crystal, space group, case, method, remark, result
cadmium strontium oxide Cd4SrO5, I4/m, -, TPSS, -, directionally averaged hole effective mass (harmonic mean) 1.281 mₑ
Be2Si2BiSb3, C2, -, HISS+SOC, -, "directionally averaged hole effective mass (harmonic mean) 0.169 mₑ; energy of mixing ΔE_mix (reference states: BeSiSb2 and BeSiBi2, both in space group I-42d) 1.510 meV per atom"
Mg5S2SeTe2, Cm, -, DFT (PBEsol), -, directionally averaged hole effective mass (harmonic mean) 0.662 mₑ; maximum phonon frequency at Γ (simulation cell) 343.8 cm-1
InGa2TeSe2, P3m1, -, r2SCAN+D3(BJ), -, directionally averaged hole effective mass (harmonic mean) 0.223 mₑ
HfRuI2Br4, C2/m, -, rVV10, doubtful, directionally averaged hole effective mass (harmonic mean) 5.687 mₑ
NaTaO2, P63/mmc, -, DFT (LDA), -, directionally averaged hole effective mass (harmonic mean) 0.602 mₑ; Voigt–Reuss–Hill shear modulus 122.7 GPa; Young's modulus E in the Hill approximation 299.7 GPa; second-order elastic constant C11 437.9 GPa; second-order elastic constant C12 121.7 GPa
tin mercury cadmium sulfide SnHg2Cd2S5, Imm2, -, DFT (r2SCAN), -, directionally averaged hole effective mass (harmonic mean) 2.213 mₑ
calcium zinc arsenide CaZn2As2, P-3m1, -3% biaxial strain parallel to (0001), DFT (r2SCAN), -, directionally averaged hole effective mass (harmonic mean) 0.189 mₑ